Computed values

Formula & Space group & System & Functional & Theoretical band gap [eV] \\
\hline
BiSb$_3$S$_2$Se$_2$Te$_2$ & Pm & - & HSE06+D3 & 0.5 \\
HfPtNiZn & I$\bar{4}$m2 & - & DFT-LDA & 0.0 \\
Zr$_2$TaSe$_5$Te & Cm & isolated sheet, 1-layer & optPBE-vdW & 0.0 \\
ordered Cd$_{0.8}$Zn$_{0.2}$Se$_{0.4}$S$_{0.4}$Te$_{0.2}$ & C2 & - & HSE06 hybrid DFT & 1.4 \\